C₂₆H₂₀N₂O₄S₄ [P-1] / r2SCAN+rVV10 / electrons per atom (filled shells, C 2p) 2.6 / band centre from the valence band top (filled shells, C 2p) -5.59 eV / electrons per atom (filled shells, H 1s) 0.7 / band centre from the valence band top (filled shells, H 1s) -5.77 eV / electrons per atom (filled shells, O 2p) 4.6 / band centre from the valence band top (filled shells, O 2p) -4.30 eV
C11H9Cl2N3O5 [P-1] / r2SCAN+rVV10 / electrons per atom (filled shells, C 2p) 2.7 / band centre from the valence band top (filled shells, C 2p) -5.45 eV / electrons per atom (filled shells, H 1s) 0.6 / band centre from the valence band top (filled shells, H 1s) -5.91 eV / electrons per atom (filled shells, O 2p) 4.4 / band centre from the valence band top (filled shells, O 2p) -3.98 eV
Ca₂TiIr₄Si₃ [P-4m2] / r²SCAN / electrons per atom (filled shells, Ti 3d) 2.8 / band centre from the Fermi level (filled shells, Ti 3d) -2.64 eV / electrons per atom (filled shells, Ir 5d) 8.2 / band centre from the Fermi level (filled shells, Ir 5d) -3.39 eV / electrons per atom (filled shells, Si 3p) 3.0 / band centre from the Fermi level (filled shells, Si 3p) -4.22 eV
La3ZrAl8 [R3m] / r²SCAN / electrons per atom (filled shells, La 5d) 2.5 / band centre from the Fermi level (filled shells, La 5d) -2.12 eV / electrons per atom (filled shells, La 4f) 0.2 / band centre from the Fermi level (filled shells, La 4f) -1.40 eV / electrons per atom (filled shells, Zr 4d) 3.0 / band centre from the Fermi level (filled shells, Zr 4d) -1.51 eV
Sc₅MgIr₆ [Immm] / r²SCAN / electrons per atom (filled shells, Sc 3d) 1.9 / band centre from the Fermi level (filled shells, Sc 3d) -2.72 eV / electrons per atom (filled shells, Ir 5d) 8.1 / band centre from the Fermi level (filled shells, Ir 5d) -2.72 eV
YGa₂Si [P4/mmm] / r²SCAN / electrons per atom (filled shells, Si 3p) 2.6 / band centre from the Fermi level (filled shells, Si 3p) -3.15 eV
CsRbTl₂Br₄ [P2/m] / r2SCAN+rVV10 / electrons per atom (filled shells, Tl 6p) 0.8 / electrons per atom (filled shells, Br 4p) 5.6 / band centre from the valence band top (filled shells, Br 4p) -1.35 eV
Ag₂GeSbTe₄ [P2/m] / r2SCAN+rVV10 / electrons per atom (filled shells, Ag 4d) 9.8 / band centre from the Fermi level (filled shells, Ag 4d) -4.42 eV / electrons per atom (filled shells, Ge 4s) 1.8 / band centre from the Fermi level (filled shells, Ge 4s) -7.56 eV / electrons per atom (filled shells, Ge 4p) 2.2 / electrons per atom (filled shells, Sb 5s) 1.9
EuMnSbF [P4/nmm] / r²SCAN / electrons per atom (filled shells, Sb 5s) 1.6 / band centre from the valence band top (filled shells, Sb 5s) -9.98 eV / electrons per atom (filled shells, Sb 5p) 4.1 / band centre from the valence band top (filled shells, Sb 5p) -2.98 eV / electrons per atom (filled shells, F 2p) 5.5 / band centre from the valence band top (filled shells, F 2p) -7.17 eV
Tl4PoSe5 [I4/m] / r2SCAN+rVV10 / electrons per atom (filled shells, Tl 6s) 1.7 / band centre from the Fermi level (filled shells, Tl 6s) -5.00 eV / electrons per atom (filled shells, Tl 6p) 1.2 / electrons per atom (filled shells, Po 6p) 3.2 / electrons per atom (filled shells, Se 4p) 4.4 / band centre from the Fermi level (filled shells, Se 4p) -2.72 eV
Ba2ReO5(OH) [Cm] / r²SCAN / electrons per atom (filled shells, Ba 5p) 5.9 / band centre from the valence band top (filled shells, Ba 5p) -10.37 eV / electrons per atom (filled shells, Re 5d) 3.9 / band centre from the valence band top (filled shells, Re 5d) -4.59 eV / electrons per atom (filled shells, O 2p) 5.0 / band centre from the valence band top (filled shells, O 2p) -2.01 eV
SrPdP [I41md] / r²SCAN / electrons per atom (filled shells, Pd 4d) 9.4 / band centre from the Fermi level (filled shells, Pd 4d) -3.22 eV / electrons per atom (filled shells, P 3p) 4.2 / band centre from the Fermi level (filled shells, P 3p) -2.81 eV
LiH₂Cl [Amm2] / r2SCAN+rVV10 / electrons per atom (filled shells, H 1s) 1.0 / band centre from the valence band top (filled shells, H 1s) -3.96 eV / electrons per atom (filled shells, Cl 3p) 5.8 / band centre from the valence band top (filled shells, Cl 3p) -0.57 eV
Mg3Cu4Ga2 [C2/m] / r²SCAN / electrons per atom (filled shells, Cu 3d) 9.8 / band centre from the Fermi level (filled shells, Cu 3d) -3.49 eV / electrons per atom (filled shells, Ga 4s) 1.5 / band centre from the Fermi level (filled shells, Ga 4s) -6.90 eV / electrons per atom (filled shells, Ga 4p) 3.3 / band centre from the Fermi level (filled shells, Ga 4p) -3.19 eV
Ba2BiScO5 [Cmc21] / r²SCAN / electrons per atom (filled shells, Sc 3d) 1.3 / band centre from the valence band top (filled shells, Sc 3d) -2.46 eV / electrons per atom (filled shells, O 2p) 5.2 / band centre from the valence band top (filled shells, O 2p) -1.96 eV
ScMgAl [P63/mmc] / r²SCAN / electrons per atom (filled shells, Sc 3d) 1.9 / band centre from the Fermi level (filled shells, Sc 3d) -1.19 eV / electrons per atom (filled shells, Al 3p) 3.1 / band centre from the Fermi level (filled shells, Al 3p) -1.89 eV
La₂Sb [I4/mmm] / r2SCAN+rVV10 / electrons per atom (filled shells, Sb 5p) 3.6 / band centre from the Fermi level (filled shells, Sb 5p) -2.60 eV
beta-Na₂CuP₂O₇ / r2SCAN+U / electrons per atom (filled shells, Cu 3d) 9.2 / band centre from the valence band top (filled shells, Cu 3d) -3.21 eV / electrons per atom (filled shells, P 3p) 1.1 / band centre from the valence band top (filled shells, P 3p) -5.19 eV / electrons per atom (filled shells, O 2p) 5.1 / band centre from the valence band top (filled shells, O 2p) -2.86 eV
MnPt₃O₆ [Cmmm] / r2SCAN+U / electrons per atom (filled shells, Mn 3d) 5.1 / band centre from the valence band top (filled shells, Mn 3d) -3.34 eV / electrons per atom (filled shells, Pt 5d) 7.9 / band centre from the valence band top (filled shells, Pt 5d) -4.14 eV / electrons per atom (filled shells, O 2p) 4.9 / band centre from the valence band top (filled shells, O 2p) -5.46 eV
TbNi₄B [P6/mmm] / r²SCAN / electrons per atom (filled shells, Tb 5d) 2.3 / band centre from the Fermi level (filled shells, Tb 5d) -3.04 eV / electrons per atom (filled shells, Ni 3d) 8.8 / band centre from the Fermi level (filled shells, Ni 3d) -2.16 eV / electrons per atom (filled shells, B 2p) 2.7 / band centre from the Fermi level (filled shells, B 2p) -4.52 eV
CaYRh2As2 [P-3m1] / r²SCAN / electrons per atom (filled shells, Y 4d) 1.9 / band centre from the Fermi level (filled shells, Y 4d) -2.62 eV / electrons per atom (filled shells, Rh 4d) 8.5 / band centre from the Fermi level (filled shells, Rh 4d) -2.44 eV / electrons per atom (filled shells, As 4s) 1.6 / band centre from the Fermi level (filled shells, As 4s) -11.56 eV
Pb₃PuO₆ [R-3] / r2SCAN+U / electrons per atom (filled shells, Pu 5f) 4.6 / band centre from the valence band top (filled shells, Pu 5f) -2.16 eV / electrons per atom (filled shells, O 2p) 4.7 / band centre from the valence band top (filled shells, O 2p) -2.57 eV
KCrF₃ [P4/mmm] / r2SCAN+U / electrons per atom (filled shells, K 3p) 6.0 / band centre from the valence band top (filled shells, K 3p) -14.60 eV / electrons per atom (filled shells, Cr 3d) 4.3 / band centre from the valence band top (filled shells, Cr 3d) -2.03 eV / electrons per atom (filled shells, F 2p) 5.7 / band centre from the valence band top (filled shells, F 2p) -6.38 eV
AgZn₁₅ [P-6m2] / r²SCAN / electrons per atom (filled shells, Ag 4d) 9.8 / band centre from the Fermi level (filled shells, Ag 4d) -5.95 eV / electrons per atom (filled shells, Zn 3d) 10 / band centre from the Fermi level (filled shells, Zn 3d) -8.14 eV